DFT results

Fe2IrGa in P4/mmm
functional: r²SCAN
μ0M: 1.35 T
spin polarization ratio at the Fermi level: -60 %